Simulation summary

Task: estimate the r2SCAN shifted to the HSE06 gap result for PaS6Sr2V in P21/c, No. 14.
Answer: principal index of refraction at λ = 589 nm with vibration direction 4° from c 2.44, RI at 589 nm (almost normal to the bc plane) 2.68 and refractive index for 589 nm light polarised parallel to the b-axis 2.72

Q: What does r2SCAN shifted to the HSE06 gap give for K3MnO3Se in R3c, No. 161?
A: The refractive index for 589 nm light polarised normal to the c axis is 1.89 and the refractive index nc at 589 nm is 1.98.

Task: estimate the r2SCAN+rVV10 shifted to the HSE06 gap result for K3ScTe3 in C2/m, No. 12.
Answer: principal index of refraction at λ = 589 nm with vibration direction 32° from c 2.12, refractive index for 589 nm light polarised parallel to the b-axis 2.25 and refractive index at 589 nm in a direction 42° from the a axis 2.27

Q: What does r2SCAN+U+rVV10 shifted to the HSE06 gap give for Cl4KMoO in P21/c, No. 14?
A: The refractive index at 589 nm in a direction 19° from the a axis is 1.97, the refractive index for 589 nm light polarised parallel to the b-axis is 2.01 and the principal index of refraction at λ = 589 nm with vibration direction 22° from c is 2.05.

Task: estimate the r2SCAN shifted to the HSE06 gap result for EuH6LaNa in P3, No. 143.
Answer: refractive index for 589 nm light polarised normal to the c axis 2.55 and refractive index nc at 589 nm 2.28

Q: What does r2SCAN+rVV10 shifted to the HSE06 gap give for Ra2P2S6 in P21/c?
A: The refractive index for 589 nm light polarised parallel to the b-axis is 2.24, the refractive index nc at 589 nm is 2.30 and the refractive index at 589 nm normal to the bc plane is 2.36.

Task: estimate the r2SCAN+rVV10 shifted to the HSE06 gap result for RbAgAuCl6 in P1.
Answer: index of refraction at 49° to the b-axis for a wavelength of 589 nm 1.83, refractive index at 589 nm in a direction 41° from the a axis 2.78 and principal index of refraction at λ = 589 nm with vibration direction 28° from c 2.86

As measured, ThB2O5 (monoclinic, C2/m) has a refractive index of 1.823 (at 589.3 nm, greatest principal value, 298 K).
Q: What does r2SCAN shifted to the HSE06 gap give for ThB2O5 in C2/c?
A: The principal index of refraction at λ = 589 nm with vibration direction 34° from c is 1.72, the refractive index for 589 nm light polarised parallel to the b-axis is 1.73 and the refractive index at 589 nm in a direction 22° from the a axis is 1.78.

Task: estimate the r2SCAN shifted to the HSE06 gap result for Be2F8K2Sr in R-3m, No. 166.
Answer: refractive index for 589 nm light polarised normal to the c axis 1.42 and refractive index nc at 589 nm 1.43

Q: What does r2SCAN+rVV10 shifted to the HSE06 gap give for ClF3Os in P-1, No. 2?
A: The index of refraction at 27° to the b-axis for a wavelength of 589 nm is 1.97, the refractive index at 589 nm in a direction 33° from the a axis is 2.29 and the principal index of refraction at λ = 589 nm with vibration direction 56° from c is 2.92.

Task: estimate the r2SCAN shifted to the HSE06 gap+SOC result for CsNaSbTl in R3m, No. 160.
Answer: refractive index for 589 nm light polarised normal to the c axis 3.84 and refractive index nc at 589 nm 3.05

Q: What does r2SCAN+rVV10 shifted to the HSE06 gap give for Tl3Mg2Cl7 in Cmmm?
A: The refractive index along the a axis at 589 nm is 2.02, the refractive index for 589 nm light polarised parallel to the b-axis is 2.00 and the refractive index nc at 589 nm is 2.02.

Task: estimate the r2SCAN+U shifted to the HSE06 gap result for AmO8P2V in C2/m, No. 12.
Answer: index of refraction at 25° to the b-axis for a wavelength of 589 nm 1.81, principal index of refraction at λ = 589 nm with vibration direction 48° from c 1.82 and refractive index at 589 nm in a direction 44° from the a axis 1.88

Q: What does r2SCAN shifted to the HSE06 gap give for AgAsPtS2 in Cmc21, No. 36?
A: The refractive index along the a axis at 589 nm is 3.44, the refractive index for 589 nm light polarised parallel to the b-axis is 4.10 and the refractive index nc at 589 nm is 3.55.

Task: estimate the r2SCAN+rVV10 shifted to the HSE06 gap result for NbRb3Se2Te2 in Fmm2, No. 42.
Answer: refractive index along the a axis at 589 nm 2.52, refractive index for 589 nm light polarised parallel to the b-axis 2.88 and refractive index nc at 589 nm 2.55

Q: What does r2SCAN shifted to the HSE06 gap give for RbTlCr2O8 in P-3?
A: The refractive index for 589 nm light polarised normal to the c axis is 2.11 and the refractive index nc at 589 nm is 2.16.

Q: What does r2SCAN+rVV10 shifted to the HSE06 gap give for AgZn2Cl5 in Cmcm?
A: The refractive index along the a axis at 589 nm is 1.76, the refractive index for 589 nm light polarised parallel to the b-axis is 1.81 and the refractive index nc at 589 nm is 1.79.

Task: estimate the r2SCAN shifted to the HSE06 gap result for sodium yttrium fluoride (NaYF4) in P4/mmm, No. 123.
Answer: refractive index for 589 nm light polarised normal to the c axis 1.47 and refractive index nc at 589 nm 1.45

Task: estimate the r2SCAN+U shifted to the HSE06 gap result for CCoF5O3Sr2 in P21/c, No. 14.
Answer: refractive index for 589 nm light polarised parallel to the b-axis 1.56, refractive index at 589 nm in a direction 37° from the a axis 1.63 and principal index of refraction at λ = 589 nm with vibration direction 53° from c 1.72

Q: What does r2SCAN+rVV10 shifted to the HSE06 gap give for C2H16N4O18P2U2 in P-1, No. 2?
A: The principal index of refraction at λ = 589 nm with vibration direction 38° from c is 1.67, the refractive index at 589 nm in a direction 19° from the a axis is 1.69 and the index of refraction at 48° to the b-axis for a wavelength of 589 nm is 1.71.

Q: What does r2SCAN+U shifted to the HSE06 gap give for FeLi4O6Sn in C2, No. 5?
A: The principal index of refraction at λ = 589 nm with vibration direction 43° from c is 1.77, the refractive index for 589 nm light polarised parallel to the b-axis is 2.00 and the refractive index at 589 nm in a direction 24° from the a axis is 2.51.

Task: estimate the r2SCAN+U shifted to the HSE06 gap result for Co3Li4MnO8 in P-1, No. 2.
Answer: refractive index (589 nm, nearly ⊥ ab plane) 2.10, index of refraction at 36° to the b-axis for a wavelength of 589 nm 2.30 and refractive index at 589 nm in a direction 38° from the a axis 2.34

Q: What does r2SCAN+U shifted to the HSE06 gap give for BiFeMnO6Sr in R3, No. 146?
A: The refractive index for 589 nm light polarised normal to the c axis is 2.80 and the refractive index nc at 589 nm is 2.79.

Q: What does r2SCAN+U shifted to the HSE06 gap give for CaClFeO2 in C2/m, No. 12?
A: The refractive index (589 nm, nearly ⊥ ab plane) is 1.86, the refractive index at 589 nm in a direction 13° from the a axis is 1.96 and the index of refraction at 12° to the b-axis for a wavelength of 589 nm is 1.99.

Q: What does r2SCAN+rVV10 shifted to the HSE06 gap give for C16H8F6O2 in P21/c?
A: The principal index of refraction at λ = 589 nm with vibration direction 9° from c is 1.74, the refractive index for 589 nm light polarised parallel to the b-axis is 1.97 and the RI at 589 nm (almost normal to the bc plane) is 2.08.

Task: estimate the r2SCAN+rVV10 shifted to the HSE06 gap result for Cl6CsLaTl2 in R3, No. 146.
Answer: refractive index for 589 nm light polarised normal to the c axis 1.82 and refractive index nc at 589 nm 1.79

Task: estimate the r2SCAN+rVV10 shifted to the HSE06 gap result for Cs2S8U3 in C2/m, No. 12.
Answer: refractive index at 589 nm normal to the bc plane 2.33, refractive index for 589 nm light polarised parallel to the b-axis 2.77 and refractive index nc at 589 nm 2.86

Q: What does r2SCAN+rVV10 shifted to the HSE06 gap give for Sb2OTe2 in C2/m?
A: The refractive index along the a axis at 589 nm is 4.21, the index of refraction at 589 nm for light polarized perpendicular to the ab-plane is 4.92 and the refractive index for 589 nm light polarised parallel to the b-axis is 5.90.

Q: What does r2SCAN shifted to the HSE06 gap give for Rb2La2CeO6 in C2/m?
A: The index of refraction at 589 nm for light polarized perpendicular to the ab-plane is 1.74, the refractive index for 589 nm light polarised parallel to the b-axis is 1.89 and the refractive index along the a axis at 589 nm is 1.89.

Task: estimate the r2SCAN shifted to the HSE06 gap result for AsLa2O2SbZn2 in P4mm, No. 99.
Answer: refractive index for 589 nm light polarised normal to the c axis 3.66 and refractive index nc at 589 nm 3.31

Task: estimate the r2SCAN+U+rVV10 shifted to the HSE06 gap result for Cl6InKNi in P312, No. 149.
Answer: refractive index for 589 nm light polarised normal to the c axis 1.76 and refractive index nc at 589 nm 1.73

Task: estimate the r2SCAN shifted to the HSE06 gap+SOC result for I4SnYb in P2/m, No. 10.
Answer: refractive index at 589 nm normal to the bc plane 2.30, refractive index for 589 nm light polarised parallel to the b-axis 2.89 and refractive index nc at 589 nm 2.91